DFT results

monoclinic Tl₂HgSnCl₄ (C2/m) by r2SCAN+rVV10 -> distance to the next valence band 0.87 eV
triclinic C₁₄H₁₁NO₂ (P-1) by r2SCAN+rVV10 -> distance to the next valence band 0.01 eV